Calculated properties

Task: estimate the r2SCAN+rVV10 result for a full inhibitor layer of 1-hexyne (bound by BuCCH + OH* → C6H9* + H2O) on amorphous HfO2 with 6.7 OH per nm² (1.19 nm² cell, 5.0 molecules per nm²) (remark: this method missed its lab check on layers' densities and losses; one patch of a glass that a learned potential made; the full layer is unfavourable at 200 °C and 100 Pa).
Answer: average ΔE of reaction per molecule 0.74 eV and reaction energy of re-inserting the least stable molecule into the layer 0.89 eV

Q: What does rev-vdW-DF2//r2SCAN+rVV10 give for a full inhibitor layer of octylphosphonic acid (bound by OctPO3H2 → PC8H18O3* + ½ H2) on Cu(111) (clean surface) (5.4 molecules per nm² in a 1.48 nm² surface cell) (remark: r2SCAN+rVV10 missed its lab check on layers' densities and losses)?
A: The average ΔE of reaction per molecule is -1.62 eV and the reaction energy of re-inserting the least stable molecule into the layer is -1.33 eV.

Q: What does rev-vdW-DF2//r2SCAN+rVV10 give for a full inhibitor layer of hexanethiol (bound by HexSH + OH* → C6H13S* + H2O) on amorphous SiO2 film surface with an areal OH density of 4.1/nm² (3.4 molecules per nm² in a 1.45 nm² surface cell) (remark: r2SCAN+rVV10 missed its lab check on layers' densities and losses; one patch of a glass that a learned potential made; the full layer is unfavourable at 200 °C and 100 Pa; the slab has a lower form; this layer may not form)?
A: The average ΔE of reaction per molecule is 0.19 eV and the reaction energy of re-inserting the least stable molecule into the layer is 0.27 eV.

Task: estimate the HSE06-D3(BJ)//r2SCAN+rVV10 result for a full inhibitor layer of ethanol (bound by EtOH + OH* → C2H5O* + H2O) on amorphous Al2O3 film surface with an areal OH density of 7.2/nm² (5.4 molecules per nm² in a 1.11 nm² surface cell) (remark: r2SCAN+rVV10 missed its lab check on layers' densities and losses; one patch of a glass that a learned potential made; the slab has a lower form).
Answer: average ΔE of reaction per molecule -0.10 eV and reaction energy of re-inserting the least stable molecule into the layer 0.02 eV